DFT results

bare a-InGaZnO4, Si atom (in C6H15O3Si; bonded to 3 O, and to O of the surface) of reacted Si(OEt)4 (split into C6H15O3Si (on O and Zn) and C2H5O (on Zn)), surface coverage 0.86 nm⁻²
functional: HSE06 ΔSCF on r²SCAN+rVV10 geometries
remark: not checked against measurements; one small patch, and a learned potential made the glass; other products may be lower
core-level Si 2p3/2 binding-energy shift (relative to Si bonded to 4 O in gaseous Si(OEt)4): 0.80 eV

Hf(NMe2)4 adsorbed on a free monolayer of WSe2, 0.66 intact molecules per nm²
functional: rev-vdW-DF2//r²SCAN+rVV10
remark: not checked against measurements
adsorption energy (negative if bound): -0.64 eV

amorphous InGaZnO_x (In/Ga/Zn molar ratio 1/3/6), O atom (bonded to 1 In, 1 Ga and 1 Zn; 3.97 Å from the defect) at interstitial H (charge -1; as a hydroxyl; nearest metals Zn at 2.5 Å, Zn at 2.6 Å, In at 2.7 Å, Ga at 3.0 Å and Zn at 3.0 Å)
functional: r²SCAN
remark: such values missed their lab check; a learned potential made the glass; it may ionize in a larger cell; metals trap two of the electrons, and in HSE06 such forms are almost never as stable as charge +1; includes a lasting rearrangement of the glass
quadrupole coupling C_Q of ¹⁷O: 5.42 MHz
field-gradient asymmetry η: 0.69

In-Ga-O in the amorphous phase (In:Ga at. ratio 1:2), O atom (bonded to 1 In and 2 Ga; 3.90 Å from the defect) at an O vacancy holding one H (charge -1; as H on metal; the missing O was bonded to 2 In and 1 Ga; nearest metals Ga at 1.5 Å, In at 2.0 Å, In at 2.4 Å, Ga at 3.0 Å and Ga at 3.4 Å)
functional: HSE06 on r²SCAN geometries
remark: such values missed their lab check; a learned potential made the glass; metals trap two of the electrons, and in HSE06 such forms are almost never as stable as charge +1
quadrupole coupling C_Q of ¹⁷O: 5.17 MHz

atomic F adsorbate/W(110) system
functional: r²SCAN+rVV10//rev-vdW-DF2
remark: the same calculation in rev-vdW-DF2 missed its lab check on binding energies
harmonic free energy of adsorption at 10 Pa (200 °C): -4.00 eV
harmonic free energy of adsorption at 10 Pa (300 °C): -3.79 eV
harmonic free energy of adsorption at 10 Pa (400 °C): -3.59 eV

β-Si3N4 [P6_3/m, No. 176], vacancy–oxygen complex (v_Si–O_i), q = +3, S = 1/2, approximately C1 symmetry
functional: HSE
net spin on all the N atoms: 0.89 electrons
net spin on all the O atoms: 0.05 electrons
net spin on all the Si atoms: 0.05 electrons

bixbyite Dy2O3, molybdenum in an interstitial position
functional: G₀W₀@r²SCAN + r²SCAN relaxation energies
remark: a lower state may be missing; less sure for a partly filled d or f shell; an unsure finite-size correction; the host's gap may be too narrow; not converged with the cell's size; not checked against measurements
transition level above valence band (+6/+5): 0.89 eV

Zr3NiO [Cmcm], r2SCAN structure, axes a < c < b
functional: PBEsol + Boltzmann transport with a constant mean free path
remark: the same calculation in r2SCAN missed its lab check; a component's sign depends on the scattering that is assumed
ordinary weak-field Hall coefficient at 295 K (negative if electron-like) (field along a): -2.02 ×10⁻¹⁰ m³/C
ordinary weak-field Hall coefficient at 295 K (negative if electron-like) (field along b): -3.94 ×10⁻¹⁰ m³/C
ordinary weak-field Hall coefficient at 295 K (negative if electron-like) (field along c): 1.03 ×10⁻¹⁰ m³/C
ordinary weak-field Hall coefficient at 295 K (negative if electron-like) (averaged over directions): -1.64 ×10⁻¹⁰ m³/C

SiI4 on bare CoSi2(111) terminated by a Si-Co-Si trilayer, coverage 0.91 per nm², reacted: split into SiI2 (on Co and Si) and 2 × I (on Co and Si), 2 I-Si bonds opened
functional: r²SCAN+rVV10
remark: not checked against measurements; other products may be lower
reactive adsorption energy from the gas (negative if exothermic): -3.36 eV

dissociation of IrClBr into IrBr and Cl in the gas phase
functional: r²SCAN-D4//ωB97X-D3(BJ)
remark: not checked against measurements
bond dissociation energy at 0 K: 4.16 eV

Mo(CH3)Cl3/Mo(110)
functional: optB88-vdW//rev-vdW-DF2
remark: the same calculation in rev-vdW-DF2 missed its lab check; a bond is so stretched that an adsorbate may be little more than its pieces
formation energy (against Mo(s), CH4(g), HCl(g) and H2(g)): -4.43 eV

Ga-Zn-O in the amorphous phase (Ga:Zn at. ratio 5:1), Ga atom (bonded to 5 O; 3.71 Å from the defect) at an O vacancy (charge +2; the missing O was bonded to 2 Ga and 1 Zn; nearest metals Ga at 2.0 Å, Zn at 2.4 Å, Ga at 2.9 Å, Ga at 3.0 Å and Ga at 3.1 Å)
functional: HSE06 on r²SCAN geometries
remark: such values missed their lab check; a learned potential made the glass; includes a lasting rearrangement of the glass
quadrupole coupling C_Q of ⁷¹Ga: -11.0 MHz

amorphous SiO2 with 4.1×10¹⁴ OH/cm², reaction [C2H3O2]* + Ti(NMe2)4 → NMe2* + [C2H3O2]Ti(NMe2)3 (Ti(NMe2)4 = tetrakis(dimethylamido)titanium) at a full inhibitor layer of acetic acid (bound by AcOH + OH* → C2H3O2* + H2O; 3.4 per nm²), less one molecule per cell,, at a gas pressure of 10 Pa, in a 1.45 nm² simulation cell
functional: transition-state theory on HSE06-D3(BJ)//r²SCAN+rVV10
remark: not checked against measurements; an unconfirmed saddle; one patch of a glass that a learned potential made; the separated products may be too high; the slab has a lower form; with estimated vibrations
log10 of the net rate per site in s⁻¹, ignoring competing reactions (150 °C): -7.9
log10 of the net rate per site in s⁻¹, ignoring competing reactions (250 °C): -7.6
log10 of the net rate per site in s⁻¹, ignoring competing reactions (350 °C): -7.4

clean Ru(0001) vs. methylated amorphous SiO2 as a proxy for SiOCH, with Si-CH3 and OH densities of 2.8 and 1.4 nm⁻², initial uptake of bis(ethylcyclopentadienyl)ruthenium after the inhibitor chlorotrimethylsilane (100 Pa; a full layer wherever it stays), p_precursor = 10 Pa
functional: transition-state theory on optB88-vdW//r²SCAN+rVV10 (no better than guessing on published processes)
remark: r2SCAN+rVV10 missed its lab check on sticking probabilities; first steps on ideal surfaces, not a film's selectivity; one patch of a glass that a learned potential made; the slab may have a lower form; this approach missed its lab check on selectivity; uptake on Ru(0001) may be too high; uptake on SiOCH may be too high
log10 of the uptake rate on Ru(0001) over that on SiOCH (250 °C): 14.7

solid Zr(C15H27NSi)(C5H5)(Me) (C15H27NSi has SMILES Cc1c(C)c(C)[c-]([Si](C)(C)[N-]C(C)(C)C)c1C), molecular crystal, space group Pna21, 4 formula units per primitive cell, an ordered model of a disordered crystal
functional: rev-vdW-DF2
mean Zr-N bond length: 2.160 Å
mean Zr-C bond length: 2.527 Å
shortest intermolecular C-H contact: 2.60 Å
shortest intermolecular H-H contact: 2.03 Å
shortest intermolecular C-C contact: 3.27 Å

gas-phase dissociative ionization e⁻ + W(O)Me → WO⁺ + CH3 + 2 e⁻
functional: r²SCAN-D4//ωB97X-D3(BJ)
remark: not checked against measurements
thermochemical threshold energy at 0 K: 10.58 eV

Ni2 Ta1 Te2 [Pnma, No. 62], geometry optimized at the r²SCAN level, axis convention b < a < c
functional: r²SCAN
remark: without dispersion, so weakly bound layers or chains may lie too far apart
ballistic conductance per area (across the (111) plane): 0.404 ×10¹⁵ S/m²

wurtzite Al0.75Sc0.25N with Hf on 6.25% of the cation sites and compensating vacancies on 2.08% of the cation sites, stress-free, one quasi-random Al32Sc12Hf3N48 cell
functional: r²SCAN+rVV10
effective coordination number of Al: 4.0
mean bond length of Al: 1.901 Å
effective coordination number of Sc: 4.0
mean bond length of Sc: 2.085 Å
effective coordination number of Hf: 4.5
mean bond length of Hf: 2.086 Å

interstitial O in amorphous In-Ga-Zn oxide (In:Ga:Zn = 3:1:2), at a site where it rests at charge 0 as a peroxide ion, with O bonded to In at 2.15 Å, In at 2.17 Å, and O bonded to Zn at 2.00 Å, In at 2.26 Å, Fermi level at the conduction band minimum, against ½O2
functional: HSE
remark: a learned potential made the glass; not checked against measurements, and a related check on crystals missed; one site in one model
formation energy (charge 0): 1.21 eV
formation energy (charge -2): -0.52 eV

otherwise clean Si (001)-2×1 surface with −3.0% in-plane lattice strain, reaction PH2* → PH* + H* (decomposition of an adsorbed fragment; the group's H moves to a surface Si atom that is two bonds from its site, and its P atom bonds to a surface Si atom that is two bonds from its site) at the two atoms of one dimer (Si-PH2 and Si-H), surface cell area 2.22 nm²
functional: transition-state theory on rev-vdW-DF2//r²SCAN+rVV10
remark: r2SCAN+rVV10 missed its lab check on barriers; a bare dimer is flat rather than buckled in some state
log10 of the rate constant of crossing the barrier in s⁻¹ (400 °C): 5.9
log10 of the rate constant of crossing the barrier in s⁻¹ (600 °C): 7.5
log10 of the rate constant of crossing the barrier in s⁻¹ (800 °C): 8.4
log10 of the rate constant of crossing the barrier in s⁻¹ (1000 °C): 9.1

In-Ga-O in the amorphous phase (In:Ga at. ratio 2:1), In atom (bonded to 5 O; 3.97 Å from the defect) at an O vacancy (charge +2; the missing O was bonded to 3 In and 1 Ga; nearest metals Ga at 2.1 Å, In at 2.2 Å, In at 2.6 Å, In at 2.6 Å and Ga at 3.3 Å)
functional: r²SCAN
remark: not checked against measurements; a learned potential made the glass; without the cell's charged background, about 0.2 eV higher per unit of positive charge; with the core hole its sign may differ
initial-state In 1s binding-energy shift (relative to its element's mean in the defect-free film): 0.23 eV
initial-state In 1s binding-energy shift (relative to the same atom without the defect): -0.05 eV

free pair of neutral scandium and technetium atoms, lowest state found, E_int/Vnn, with Vnn the nuclear repulsion energy
functional: scalar-relativistic r²SCAN
remark: not checked against measurements; r2SCAN's free Tc atom has a configuration that isn't the lowest in CCSD(T)
screening function (1.5 Å apart): 0.000432
screening function (1.6 Å apart): 5.81e-05
screening function (1.8 Å apart): -0.000338
screening function (2 Å apart): -0.000479

CH2C(O)CHCHCHCH adsorbed on Ir(211)
functional: rev-vdW-DF2
remark: this method missed its lab check
formation energy (against CH4(g), H2O(g) and H2(g)): 4.25 eV

gas-phase reaction Ti(NEt2)(OMe)3 → Ti(OMe)3 + NEt2
functional: ωB97M-V//PBE0-D3(BJ)
remark: not checked against measurements; unsure, as CCSD(T) disagrees
bond dissociation enthalpy at 298 K: 273.5 kJ/mol
Gibbs energy of reaction at 298 K and 1 bar: 208 kJ/mol
Gibbs energy of reaction at 500 K and 1 bar: 162 kJ/mol
Gibbs energy of reaction at 700 K and 1 bar: 116 kJ/mol